Computed values

According to RPBE//rev-vdW-DF2, the reaction Ru(Me-amd)2(CO)2* → Ru(Me-amd)2(CO)* + CO* on Ru(10-15) precovered with 5.9 O per nm² (1.69 nm² cell, Me-amd: N,N'-dimethylacetamidinate) (remark: the layer rearranges into a higher form than its reference, and a lower one may exist; the search may have missed a lower arrangement of the layer; only an estimate, as no saddle converged; the reactant is unbound in this method, so this means little) has a forward activation barrier from the adsorbed reactant of 0.33 eV.
At the HSE06 level, Mg on Al's site next to Zn on Al's site in α-Al2O3 in R-3c (charge -1, spin 1/2, about C1 symmetry, nucleus: O with 3 Al at 1.82 to 1.96 Å and 1 Mg at 2.09 Å, 2.73 Å from the atom with the most spin) (remark: HSE06, which gave the structure, may spread the hole too far; the sign means little, as η is near 1) shows a quadrupolar coupling constant χ of oxygen-17 of -1.75 MHz and an asymmetry parameter η of 0.90.
According to r2SCAN+rVV10, the reaction O-H* + O-SiMe2Cl* → (O)2SiMe2* + HCl (later ligand exchange; following O-H* + SiMe2Cl2 → O-SiMe2Cl* + HCl; the grafted Si is bonded to one O of the surface) on a-SiO2 surface, OH coverage 4.1 nm⁻² (in-plane supercell area 1.45 nm²) (remark: one patch of a glass that a learned potential made) has a net Bader charge of the reacting Si atom at the saddle point of 3.01 e and a net Bader charge of the reacting Cl atom at the saddle point of -0.77 e.
According to r2SCAN-D4/SMD//B3LYP-D4, the aqueous oxidation of the Si-C bond of Si(OH)F2-CH2SiH3 (a cluster model of SiC or SiCO) by peracetic acid (3 further explicit waters, etchant at 1 mol/L, multistep oxidation) (remark: this method missed its lab check; the change with temperature is unreliable) has a log10 of the Eyring rate constant per bond (s⁻¹) at 80 °C and 1 M etchant of 0.3.
At the rev-vdW-DF2//r2SCAN+rVV10 level, C2H4/β-Si3N4(0001) (clean surface) (undissociated, 0.67 molecules/nm²) (remark: not checked against measurements; the surface is metastable, as it has a lower form) shows an adsorption energy, negative when adsorption is favourable of -2.58 eV.
At the r²SCAN level, diffusion of interstitial F in NbB2 in P6/mmm (F in 2-fold B coordination at the rate-determining saddle point for three-dimensional diffusion) (remark: the real crystal is probably full of vacancies, unlike this ideal one) shows a d_min(F-B) of 1.48 angstrom, a shortest distance from F to any B site of the undistorted host lattice of 0.97 angstrom and a site-to-site distance d for the F jump of 1.69 angstrom.
At the HISS level, an In vacancy near the In-terminated InP(001)/Al2O3 interface (9.4 Å into the InP from interface 2, the lower cation-terminated (001) face of InP against Al2O3, at a site bonded to 4 P) (remark: one site in one model; a metastable level in HSE06; the defect moves or rebonds away from this site; the same calculation in HSE06 missed its lab check) shows a +1/0 trap level above the InP valence band edge of 1.47 eV, a 0/-1 trap level above the InP valence band edge of 1.56 eV and a -1/-2 trap level above the InP valence band edge of 0.71 eV.
According to r²SCAN, diffusion of interstitial B in MoSi2 in I4/mmm (top of the minimum-energy path for diffusion along [001], 6 Si and 2 Mo in the coordination shell of B) has a B Bader charge of -1.41 e and a V_Bader(B) of 10.1 Å3.
At the rev-vdW-DF2 level, the band of the Ge-H stretch of GeH bonded to three Ge (4 modes per cell) at the reacting site after the step S-H* + HfCl4 → S-HfCl3* + HCl on SH/H-terminated Ge(100)-(2×1) (one of each per dimer, all SH on the same side of the dimer row) (1.3 nm² per periodic cell) (remark: the product may have lower forms) shows a d_avg of the bonds involved in the stretching mode of 1.548 angstrom.
At the RPBE//rev-vdW-DF2 level, the surface reaction Al(acac)(CH3)2(ads) → Al(CH3)2(ads) + acac(ads) on RuAl(110) with Al/Ru termination (acac: acetylacetonate) (remark: this method puts whole depositions too far uphill) shows a reaction energy E_rxn, non-interacting separate adsorbates of 0.40 eV.
According to LAK on r2SCAN geometries, an O atom (bonded to 2 Ga and 1 Zn; 3.58 Å from the defect) at interstitial H (charge +1; as a hydroxyl; nearest metals Ga at 2.4 Å, Ga at 2.4 Å, Ga at 2.8 Å, Zn at 2.9 Å and Ga at 3.0 Å) in amorphous Ga-Zn oxide (Ga:Zn = 5:1) (remark: such values missed their lab check; a learned potential made the glass) has a nuclear quadrupole coupling constant C_Q of ¹⁷O of 3.98 MHz.
At the level of a mean-field microkinetic model on r2SCAN+rVV10//rev-vdW-DF2 (worse than guessing on published processes), thermal ALD of Ir on Ir(211) from Ir(CH2CHCHCH2)Cp, then O3, then H2 (doses: 10 Pa for 2 s then 100 Pa for 10 s then 100 Pa for 10 s, with 5 s purges) (remark: this model missed its lab check; every site acts as a step edge in the model; the precursor already loosens a ligand as it lands; the model has no sink for the precursor's carbon, so any that stays limits growth) shows a minimum temperature of the ALD window, scanned from 50 to 400 °C of 275 °C.
According to RPBE//r2SCAN+rVV10, the removal of one surface atom as YCl3(g) on surface-hydroxylated bixbyite Y2O3(111) (3.1 × 10¹⁴ bridging OH/cm²) after HCl uptake of 3.1 × 10¹⁴ cm⁻² (1.94 nm² slab cell) (remark: not checked against measurements; a rebuilt layer, which a real surface needn't reach; an upper bound) has a lowest-energy removal cost among the sites examined, any ligands taken off the surface of 5.09 eV.
At the r2SCAN+rVV10 level, non-polar orthorhombic HfO2 (space group Pbcn) co-doped with 3.12 cat.% Al and 3.12 cat.% V (fully relaxed, single Hf30AlVO64 SQS) (remark: not checked against measurements) shows a smallest of the three pseudocubic lattice parameters of 4.879 angstrom, an intermediate edge length of the pseudocubic cell of 5.166 angstrom and a longest pseudocubic lattice constant of 5.681 angstrom.
At the transition-state theory on HSE06-D3(BJ)//r2SCAN+rVV10 with a ωB97M-V cluster correction level, the reaction GeCl4(g) → GeCl3* + Cl* (dissociative adsorption) at the two atoms of the upper terrace's last dimer (bare Si and bare Si) on otherwise H-covered Si(001)-(2×1) with SB steps (rebonded) (in-plane supercell area 4.73 nm²) (remark: r2SCAN+rVV10 missed its lab check on barriers) shows a log10 of the number of barrier crossings per second per free site from the gas at 1 Torr, 400 °C of 2.7, a log10 of the number of barrier crossings per second per free site from the gas at 1 Torr, 600 °C of 2.5, a log10 of the number of barrier crossings per second per free site from the gas at 1 Torr, 800 °C of 2.5, a log10 of the number of barrier crossings per second per free site from the gas at 1 Torr, 1000 °C of 2.4, a common logarithm of the rate constant in s⁻¹ for the adsorbed reactant to cross the barrier at 400 °C of 10.3 and a common logarithm of the rate constant in s⁻¹ for the adsorbed reactant to cross the barrier at 600 °C of 10.8.
According to r2SCAN+rVV10, wurtzite-structure AlN containing 25 at.% strontium and 25 at.% germanium relative to total cations (fully relaxed, single Al24Sr12Ge12N48 SQS) (remark: this method missed its lab check) has a high-frequency relative permittivity ε_∞ perpendicular to c of 5.16 and an electronic contribution-only relative permittivity ε_∞,33, 3 ∥ c of 5.24.